Task: estimate the r²SCAN+D3(BJ)-ATM result for the (110) surface of ThCl4 [I41/amd] (17.9 Å film).
Answer: E_vac − E_CBM 4.43 eV

Task: estimate the HSE06 result for rhombohedral Sn2SeO3 [R-3m, #166].
Answer: calculated max. energy gap near E_F 2.709 eV and calculated E_LUMO − E_HOMO 2.709 eV

Q: What does PBE give for a N_i^{×} center in rock salt hafnium(III) nitride (32-atom cell)?
A: The largest displacement magnitude among host-lattice atoms is 0.329 angstrom.

Q: What does PBE give for a Ta_Ti center in orthorhombic ordered BaZr0.5Ti0.5O3 [Amm2, #38] (1 in 4) (remark: doubtful: the moment doesn't fit the electron count, so bands are partly filled on this k-mesh)?
A: The total spin magnetic moment of the cell is 0.630 Bohr magnetons and the maximum local spin moment is 0.129 Bohr magnetons.

Task: estimate the PBEsol result for hexagonal VAl [P-6m2, #187].
Answer: a 2.732 angstrom and c-axis length 4.375 angstrom

As measured, SiO2 (quartz, P3121) has a band gap of 9.0 eV (approximate).
Task: estimate the SCAN result for SiO2 [C2].
Answer: calculated max. energy gap near E_F 6.388 eV and calculated E_LUMO − E_HOMO 6.388 eV

Task: estimate the PBE result for the (0001) surface of W4Re [R-3m] (13.6 Å film).
Answer: electron work function 3.99 eV

Q: What does SCC-DFTB (tight binding) give for the (001) surface of beta-tin elemental silicon (6.6 Å film)?
A: The DOS within ~0.2 eV of E_F is 0.342 states/eV per atom.

Task: estimate the LDA result for orthorhombic PtSi [Pnma].
Answer: DOS within ~0.4 eV of E_F 0.249 states/eV per atom

Task: estimate the PET-OMat-S (machine-learned potential) result for tetragonal CeCo2Si2 [I4/mmm, #139].
Answer: E_form -0.76 eV atom⁻¹

Q: What does rev-vdW-DF2 give for MnP-type PdGe [Pnma]?
A: The DOS within ~0.2 eV of E_F is 0.256 states/eV per atom.

Q: What does PBEsol give for a C_i^{×} center in 4H-carborundum (72-atom cell) (remark: doubtful: the moment doesn't fit the electron count, so bands are partly filled on this k-mesh)?
A: The total spin magnetic moment of the cell is 0.667 Bohr magnetons and the maximum local spin moment is 0.110 Bohr magnetons.

Q: What does HSE06@PBE give for the (010) surface of β-gallium sesquiselenide (18.0 Å film)?
A: The E_vac − E_VBM is 6.01 eV.

Task: estimate the PBEsol result for monoclinic ordered PdGe0.5Si0.5 [P21, #4].
Answer: min. optical phonon freq. at Γ (imag. as negative) 61.48 1/cm

Task: estimate the PBE+D3(BJ) result for a sheet of VHfTaSe6 [R3] (1 layer).
Answer: spin polarization around the Fermi energy 42.54 %

Q: What does HSE06 give for an In_As^{×} center in cubic ordered InAs0.25P0.75 [P-43m, #215] (32-atom cell)?
A: The calculated E_LUMO − E_HOMO is 0.000 eV.

Task: estimate the PBEsol result for hexagonal dipalladium silicide.
Answer: DOS within ~0.2 eV of E_F 0.198 states/eV per atom

Task: estimate the optB88-vdW result for a (110) thin film of ScNbGa2 (about 8 Å thick).
Answer: electron work function 3.95 eV

Task: estimate the r2SCAN result for Si substituting for As (site 2 of 4) in In5AlP2As4 [Pm] (1 in 8).
Answer: a 7.329 angstrom, lattice parameter b 4.162 angstrom, c-axis length 10.40 angstrom, average bond length at the dopant site (4 nearest neighbors) 2.563 angstrom and ΔV/V (per-atom volumes) -0.273 %

Task: estimate the PBEsol result for a (001) thin film of WGeSi (about 12 Å thick ({110} on the underlying tetragonal axes), with Ta for the outermost Ge).
Answer: electron work function 4.32 eV

Q: What does r2SCAN give for a Ta_Nb center in cubic NbNiSi [F-43m, #216] (1 in 8) (remark: doubtful: it includes the strain energy of another functional's geometry)?
A: The substitutional energy is 0.13 eV.

Q: What does optB88-vdW give for a Sc_In^{×} center in rhombohedral ScZnInO4 [R3m, #160] (28-atom cell, from the pure elements) (remark: doubtful: it includes the strain energy of another functional's geometry)?
A: The ΔE_f is -4.99 eV.

Q: What does PBE+D3(BJ) give for a Fe_W center (site 1 of 2) in orthorhombic W2MoVS8 [Pmm2, #25] (1 in 4)?
A: The a is 3.143 angstrom, the lattice parameter b is 11.77 angstrom, the c-axis length is 5.451 angstrom, the average bond length at the dopant site (6 nearest neighbors) is 2.323 angstrom and the ΔV/V (per-atom volumes) is -1.288 %.

Q: What does PBE give for the (010) surface of orthorhombic YSc2N3 [Immm, #71] (4.7 Å film)?
A: The E_vac − E_VBM is 3.11 eV.